DFT results

Within HSE06, the CoFS(110) surface [P2/m] (outermost layer F, subsurface S, from the bulk band edges) is found to have an electron affinity (EA) of 3.87 eV.
Se on the Ge site in β-germanium(IV) selenide (4e (0.16, 0.5, 0.3), under optimal growth conditions for forming this defect) was studied in r2SCAN+rVV10 with HSE06 band edges (remark: further charges may be stable), where its formation energy for E$_F$ in the middle of the band gap equals 1.36 eV.